- bulk solid PbF2 (space group Fm-3m), etch reaction PbF2(s) + 2 HBr(g) → PbBr2(g) + 2 HF(g): HSE06-D3(BJ)//r2SCAN+rVV10 (remark: only r2SCAN+rVV10 has a lab check's verdict) overall ΔE per removed atom 1.01 eV
- monoclinic (P21/c) ZrO2 with Se on 3.12% of the anion sites, stress-free, Zr32O62Se2 cell: PBEsol (remark: not checked against measurements) relative energy with respect to the ferroelectric Pca2_1 phase -59.8 meV per formula unit
- PtSSe (Se-Pt-S from the bottom) on GaS bilayer in AbbA BaC stacking, site order bottom to top, uppercase = anion, coherently strained layers: HSE06-D3(BJ) on r2SCAN+rVV10 geometries (remark: not checked against measurements) electrostatic potential of the top vacuum region relative to the bottom one -819.2 mV
- N1 Nb2 (space group #162), Li_Nb defect: optB86b-vdW on r2SCAN geometries (remark: not checked against measurements) dissolution energy of Li with elemental bulk Li and Nb as reference states 1.26 eV
- 4H-SiC, P_C–H_i pair, hexagonal C site, spin moment 0 μB in charge state +2 and 1 μB in charge state +1, metastable in charge state +2: DD-r2SCAN (remark: one charge is never the lowest (negative U); the pair isn't bound at some charges) (2+/1+) level relative to the valence band maximum 1.73 eV, (2+/1+) level's depth below the conduction band minimum 1.78 eV
- bare CoSi2(111), ending in a Si-Co-Si trilayer, ordered monolayer of the carboxylic acid C7H6O2 (R-COOH → RCOO* + ½ H2, R = phenyl): BEEF-vdW on rev-vdW-DF2 geometries (remark: this kind of calculation missed its lab check) surface density that minimises the energy per molecule, of the two values 3.28 and 4.1 4.10 molecules/nm²
- amorphous In-Ga oxide (In:Ga = 1:2), O atom (of a hydroxyl; neighbours Ga at 1.96 Å (which has 5 O), In at 2.18 Å (6 O), In at 2.60 Å (4 O); H at 0.979 Å; 0.98 Å from the defect) at interstitial H (charge -1; as a hydroxyl; nearest metals Ga at 2.5 Å, In at 2.7 Å, Ga at 3.1 Å, In at 3.2 Å and Ga at 3.2 Å): r2SCAN ΔSCF (remark: a learned potential made the glass; the structure isn't a minimum in HSE06; metals trap two of the electrons, and in HSE06 such forms are almost never as stable as charge +1; includes a lasting rearrangement of the glass; without the cell's charged background, about 0.2 eV higher per unit of positive charge) O 1s binding energy relative to the average for oxygen in the defect-free film 0.75 eV
- gas-phase abstraction reaction of SiBr4 with GeH3 to give SiBr3 and GeH3Br: PW6B95-D3(BJ)//ωB97X-D3(BJ) enthalpy change of the reaction at 298 K 10.5 kJ/mol
- saturated AlN(10-10) with one Al–NH2 bond per topmost Al and one N–H bond per topmost N, band of the antisymmetric Hf-N stretch of NH2 bonded to Hf (mixed with the torsion of NH2 bonded to Al; wag of NH2 bonded to Al; one mode per cell) at the reacting site after the step N-H* + N-Hf(NH2)3* → (N)2Hf(NH2)2* + NH3 (earlier: HfCl4 binds at N-H and loses Cl as HCl, then NH3 replaces the grafted group's Cl with NH2, releasing HCl (three times)), cell area 0.9 nm²: rev-vdW-DF2 (remark: not checked against measurements; the product may have lower forms) absolute IR intensity A per cell (E-field perpendicular to the surface) 0.4 km/mol
- [B(C6H6O7)(OH)(H2O)] = [B(C6H5O7)(OH)]⁻ + H2O + H⁺ in water, ligand, in any protonation state: citrate: ωB97M-V/C-PCM//B3LYP-D4 with no outer waters and a literature proton hydration energy (remark: the same calculation in ωB97M-V/SMD missed its lab check) pK_a at 25 °C -7.2
- alpha-Al2O3, C_O–Cl_O pair, charge 0, spin 1/2, about C1 symmetry, nucleus: Al with 3 O at 1.76 to 1.87 Å, 1 C at 1.97 Å and 1 Cl at 2.19 Å, 1.97 Å from the atom with the most spin: DD-PBE0 on HSE06 geometries (remark: the isotropic part lacks core polarization) isotropic ²⁷Al HFCC 37.7 MHz, ²⁷Al anisotropic hyperfine constant b (A∥ = a + 2b) 5.08 MHz
- adsorbate-free Si(100) with tilted dimers in a p(2×2) arrangement, band of the antisymmetric Si-C stretch of CH3 bonded to Si (mixed with the rock of CH3 bonded to Si; the higher in wavenumber of 2 such; one mode per cell) at the reacting site after the step SiMe3Cl → SiMe3* + Cl*, cell area 1.2 nm²: r2SCAN+rVV10 (remark: the product may have lower forms) average bond length for the stretching mode 1.870 Å, interatomic force constant along the bond axis, from the Cartesian Hessian 14.3 eV/Å², fraction of the band's vibrational character from the assigned motion 44 %
- bixbyite Y2O3, Ni_Y defect, charge -2, spin 1/2, on the Y site with 6 O at a mean 2.28 Å, about C1 symmetry, nucleus: O with 1 Ni at 2.01 Å and 3 Y at 2.22 to 2.31 Å, 2.01 Å from the atom with the most spin: HSE06 ¹⁷O HFC principal value A_ii (lowest in magnitude) -4.92 MHz, ¹⁷O principal hyperfine coupling constant (middle by magnitude) -6.10 MHz, principal component of A(¹⁷O) with the largest absolute value -13.4 MHz, core-polarization contribution to the ¹⁷O isotropic hyperfine coupling constant 0.48 MHz
- β-Si3N4(0001) terminated with 6.0 NH2 and 6.0 NH groups per nm², reaction Si-N-H* + Si2Cl6 → Si-N-Si(SiCl3)Cl2* + HCl (next cycle's ligand exchange; following N-H* + SiCl4 → N-SiCl3* + HCl and then N-SiCl3* + NH3 → N-SiCl2(NH2)* + HCl and then N-SiCl2(NH2)* + NH3 → N-SiCl(NH2)2* + HCl and then N-SiCl(NH2)2* + NH3 → N-Si(NH2)3* + HCl; the grafted Si is bonded to one NH of the surface; SiCl3 = trichlorosilyl), 1.50 nm² supercell: r2SCAN+rVV10 Δμ_z per cell (z outward, surface after the step minus surface before, any gaseous product removed) -0.58 e Å
- Ni (space group #225), P_i defect, ferromagnetic state, most favorable site, P–Ni coordination number 6, P from gaseous P2: RPBE (remark: not checked against measurements) solution energy without ZPE correction 0.41 eV, solution energy E_sol including zero-point energy 0.47 eV
- (0001)-oriented wurtzite-phase ZnO, surface-hydroxylated to 5.6 bridging OH groups/nm², O atom (in CH3O; bonded to C, and to 3 Zn of the surface) of the adsorbed product of the step OH* + MeOH → OMe* + H2O, adsorbed at a surface density of 0.92 × 10¹⁴ per cm²: PBEsol ΔSCF on r2SCAN+rVV10 geometries (remark: the slab has an unscreened polarization field; the slab's own field lowers the top's lines by roughly 0.2 eV against the substrate's; the product may have lower forms) O 1s BE (vs. E_vac of the adsorbate-free surface, one-point calibration to experiment) 534.48 eV, E_B(O 1s) − E_B(substrate O 1s) 0.95 eV
- Si1 Ti1 (space group #62), Hf_Ti defect, rich limits from the elemental reference phases or the onset of spontaneous vacancy formation, neglecting secondary compound phases: optB86b-vdW on r2SCAN geometries (remark: not checked against measurements) Hf impurity formation energy in the Ti-rich limit, referenced to bulk Hf 0.10 eV, Hf impurity formation energy in the Si-rich limit, referenced to bulk Hf -1.45 eV
- intermediate in the aqueous cleavage of the Ge-Si bond of Ge(SiH3)3-SiH3 (a cluster model of SiGe) by F⁻ with NH4⁺, 3 further explicit waters, etchant at 1 mol/L, its parts already together, direct path with no adduct; at this point: with the bond broken and a new group on the center: ωB97M-V/SMD//B3LYP-D4 IAO charge on the central Ge atom 0.31 e, leaving Si atom charge (IAO) -0.26 e
- C (space group #227), C_i–C_i pair, C1-symmetric defect with net charge -1: r2SCAN minimum C-C bond distance at the defect site 1.280 Å, d(C–C), 2nd shortest at the defect 1.352 Å, total spin moment m_spin 1 μB
- Ru substituting for Al at the coincidence interface of Al3Sc(111) with Ru(0001), substituting on the most compressed Al site, one solute atom per 0.87 nm², matched at 3:13 surface cells, rotated by 16.1°, Ru strained by 2.7% and 2.7%: r2SCAN (remark: not checked against measurements; an idealized interface, with no sites tried inside the Ru) segregation energy E_seg (zero: solute substituting in bulk Al3Sc, negative: bound) 0.63 eV
- a-InZnO (In:Zn = 5:1), O atom (bonded to 1 In and 3 Zn; 2.56 Å from the defect) at an O vacancy with one H 2.8 Å away (charge -1; as H on metal; the missing O was bonded to 2 In and 1 Zn; the metals nearest to the vacant site are In at 1.8 Å, Zn at 1.9 Å, In at 2.5 Å, Zn at 2.7 Å and In at 3.6 Å): HSE06 on r2SCAN geometries (remark: such values missed their lab check; a learned potential made the glass; it may ionize in a larger cell; metals trap two of the electrons, and in HSE06 such forms are almost never as stable as charge +1) ¹⁷O QCC (C_Q) 0.91 MHz
- amorphous In-Zn oxide (In:Zn = 1:2), O atom (bonded to 1 In and 3 Zn; 3.04 Å from the defect) at interstitial H (charge +1; as a hydroxyl; nearest metals Zn at 2.4 Å, Zn at 2.5 Å, Zn at 2.6 Å, In at 2.7 Å and Zn at 3.0 Å): LAK on r2SCAN geometries (remark: such values missed their lab check; a learned potential made the glass) ¹⁷O QCC (C_Q) -1.80 MHz
- bare Pt(111) surface, C atom (in C5O5W; bonded to O and W, and to Pt of the surface; one of 3 alike) of the adsorbed product of the step W(CO)6 → W(CO)5* + CO*, adsorbed at a surface density of 0.94 × 10¹⁴ per cm²: r2SCAN ΔSCF on r2SCAN+rVV10 geometries (remark: its lab check passed, but had no case like this; the program warned about the relaxation's electronic state; the product may have lower forms) C 1s core-level binding energy relative to E_F (calibrated against one experimental peak) 285.43 eV
- H2 on the methylcyclopentadienyl-modified Rh(111) slab (initial MeCp surface density 2.5 per nm²), surface cell area 1.57 nm²: RPBE//rev-vdW-DF2 (remark: the same calculation in rev-vdW-DF2 missed its lab check on clean surfaces; an adsorbed state may be short-lived; only a state on top of the layer, and a chemisorbed one may have been missed; it may split as it lands) E_ad (negative = bound) 0.01 eV
- low-k organosilicate glass (SiCOH) with a 1:3 CH3:Si ratio (Si30C10O55H30 supercell), reaction Si-CH3 + HBr → Si-Br + CH4 of one molecule with one Si-CH3 bond, 1.84 Å bond selected for a low-energy activated complex, first shell of 3 O and 1 C for the attacked Si, 3 H and 1 Si for the leaving C, Si–C–neighbor angles 111°, 111°, 111°: rev-vdW-DF2 on r2SCAN+rVV10 geometries (remark: the same calculation in r2SCAN+rVV10 missed its lab check on reaction energies; the glass is a bond-switching model) ΔE_rxn (vs. free molecule + empty glass, by-product removed to the gas phase, negative = favourable) -0.91 eV
- Nb (space group #229), Li_Nb defect: RPBE on r2SCAN geometries (remark: not checked against measurements) heat of solution of Li from bulk lithium 1.27 eV
- the gas-phase ion-pair formation e⁻ + V(OH)(OEt)3 → V(OH)(OEt)2⁺ + OEt⁻ + e⁻: ωB97M-V//ωB97X-D3(BJ) (remark: not checked against measurements) thermodynamic threshold (T = 0 K) 8.66 eV
- Fe at the Σ5 (310)[001] symmetric tilt grain boundary in fcc Cu, one solute atom per 0.81 nm²: RPBE (remark: only its sign in r2SCAN was checked against measurements) Rice-Wang strengthening energy per solute atom (positive = strengthening, negative = embrittling), solute left at its as-cleaved site 0.45 eV
- shorted metal-ferroelectric-metal structure of Pca2_1 HfO2(001) with Hf(0001) as top and bottom electrodes, 8 cation monolayers, misfit taken up by straining the hcp Hf, atomically abrupt interfaces, no domain walls, polarization referred to the cubic fluorite structure: RPBE on r2SCAN+rVV10 geometries (remark: not checked against measurements; the electrode is strained by up to 5.6%) internal electric field along the film normal (positive along the polarization) 3.5 MV/cm
- Mn6/Ir(111), most stable structure located, not reacted with the substrate: r2SCAN+rVV10 (remark: this method missed its lab check) E_b/n relative to isolated adatoms (positive = attractive) 0.06 eV, dissociation energy for loss of one atom as an isolated adatom 0.16 eV, cohesive energy per atom of the adsorbed cluster, including its bonding to the surface, vs. free atoms (positive = bound) 4.01 eV, splitting energy into 4-atom + 2-atom adsorbed clusters 0.39 eV, splitting energy into 3-atom + 3-atom adsorbed clusters 0.18 eV
- rhombohedral LaAlO3, vanadium in an interstitial position, ground-state configuration along the migration path: r2SCAN (remark: rough, as the host's stress is far from linear; a rival form or path lies close; the supercell may bias an open shell's anisotropy; not checked against measurements) minimum principal component of the elastic dipole tensor, charge state +2, Fermi level at the valence band maximum (positive for expansion) 17.5 eV, P_2 (principal elastic dipole components ordered P_1 ≤ P_2 ≤ P_3, positive = expansive), q = +2, E_F = E_VBM 19.7 eV, most positive principal value of the elastic dipole tensor for charge state +2, Fermi level pinned at the VBM (positive for an expansive defect) 34.9 eV
- amorphous In-Ga-Zn-O (In:Ga:Zn = 1:1:2), Zn atom (bonded to 4 O at 1.88 to 2.39 Å), no defects, quench #7: HSE06 on r2SCAN geometries (remark: such values missed their lab check; a learned potential made the glass) C_Q (e²qQ/h) of ⁶⁷Zn 55.3 MHz